{"formula": "Sc2Sb6SeSTe10", "case": "2D sheet", "xc": "HSE06", "remark": "doubtful: it includes the strain energy of another functional's geometry", "ΔE_mix vs. isostructural 2D ScSb3SeTe5 and 2D ScSb3STe5 [meV/atom]": -0.435}